DFT results

- amorphous Si40O40N18C10H14 cell representing SiOCN with 11 at.% H, reaction Si-N + HF → Si-F + H-N of one molecule with one Si-N bond, for one typical Si–N bond of length 1.72 Å, Si bound to 2 O and 2 N, departing N bound to 3 Si, Si–N–Si angles of 118° and 118° to this bond: r2SCAN+rVV10 (remark: not checked against measurements; the glass is a bond-switching model) energy of the molecule beside the bond before it reacts (relative to the free gas and the empty glass) -0.34 eV
- a-SiC:H with 42 at.% H (modeled as Si40C44H60), reaction Si-Si + HF → Si-F + H-Si of one molecule with one Si-Si bond, at one 2.4 Å bond selected for low transition-state energy, attacked Si coordinated by 3 C and 1 Si, leaving Si by 3 C and 1 Si, its other bonds at 96°, 101° and 118° to the breaking bond: r2SCAN+rVV10 (remark: not checked against measurements; the glass is a bond-switching model) energy of the molecule beside the bond before it reacts (relative to the free gas and the empty glass) -0.41 eV
- a-In2O3, reaction In-O + H2O → In-OH + H-O of one molecule with one In-O bond, one typical reaction site, bond length 2.23 Å, first shell of the attacked In: 6 O, of the leaving O: 4 In at 101°, 103° and 114° to the bond: rev-vdW-DF2 on r2SCAN+rVV10 geometries (remark: not checked against measurements; a learned potential made the glass; other bonds change too; the search is unsure in glasses with a metal; includes a lasting rearrangement of the glass) energy of the molecule beside the bond before it reacts (relative to the free gas and the empty glass) 0.52 eV
- amorphous SiO_x (x = 1.5) in a supercell of composition Si44O66, reaction Si-O + H2O → Si-OH + H-O of one molecule with one Si-O bond, attack on Si bonded to 3 O and 1 Si, at one 1.65 Å bond chosen for a low-energy TS, the leaving O linking 2 Si at 121°: r2SCAN on r2SCAN+rVV10 geometries (remark: not checked against measurements; the glass is a bond-switching model) energy of the molecule beside the bond before it reacts (relative to the free gas and the empty glass) -0.34 eV